DFT results

triclinic Yb(IO₃)₃·2H₂O (space group P1̄) by r2SCAN+rVV10 => elastic constant (C44) 19.1 GPa, elastic constant (C55) 17.7 GPa, elastic constant (C66) 24.9 GPa, elastic constant (C14) 2.0 GPa, elastic constant (C15) -1.6 GPa, elastic constant (C16) 4.4 GPa
orthorhombic ErCrO₃ by r2SCAN+U => elastic constant (C11) 375 GPa, elastic constant (C12) 141 GPa, elastic constant (C13) 173 GPa, elastic constant (C22) 351 GPa, elastic constant (C23) 125 GPa, elastic constant (C33) 331 GPa
monoclinic LaAsO₃ (space group P2₁/m) by r²SCAN => elastic constant (C46) 16.2 GPa
Y8CoIn3 (space group P63mc) by r²SCAN => elastic constant (C11) 101 GPa, elastic constant (C12) 39.5 GPa, elastic constant (C13) 36.6 GPa, elastic constant (C33) 71.6 GPa, elastic constant (C44) 40.0 GPa
monoclinic Ba₃Sr₄Mg₂ (space group C2/m) by r²SCAN => elastic constant (C44) 5.7 GPa, elastic constant (C55) 11.0 GPa, elastic constant (C66) 10.6 GPa, elastic constant (C15) 0.9 GPa, elastic constant (C25) 0.0 GPa, elastic constant (C35) -1.4 GPa
triclinic Ba₃As₂O₆ (space group P1̄) by r²SCAN => elastic constant (C45) -0.9 GPa, elastic constant (C46) -0.1 GPa, elastic constant (C56) -1.9 GPa
triclinic C₂₄H₂₄N₂O₈ (space group P1̄) by r2SCAN+rVV10 => elastic constant (C44) 3.9 GPa, elastic constant (C55) 5.4 GPa, elastic constant (C66) 4.1 GPa, elastic constant (C14) 0.1 GPa, elastic constant (C15) -4.4 GPa, elastic constant (C16) -2.6 GPa
monoclinic C₁₀H₁₈MnN₂O₈ (space group P2₁/c) by r2SCAN+rVV10 => elastic constant (C11) 31.9 GPa, elastic constant (C12) 11.5 GPa, elastic constant (C13) 16.8 GPa, elastic constant (C22) 28.8 GPa, elastic constant (C23) 12.6 GPa, elastic constant (C33) 35.9 GPa